compound  system  theory  remark  quadrupole coupling C_Q of ¹⁷O [MHz]
InGaZnO4 (amorphous, quench rate = 3 K/ps)  O atom (bonded to 1 In, 1 Ga and 1 Zn; 3.51 Å from the defect) at interstitial H (charge -1; as H on metal; nearest metals Zn at 1.6 Å, Zn at 1.8 Å, Ga at 3.0 Å, Zn at 3.4 Å and Zn at 3.4 Å)  HSE06 on r2SCAN geometries  such values missed their lab check; a learned potential made the glass; usually not the lowest form at this charge; includes a lasting rearrangement of the glass  3.59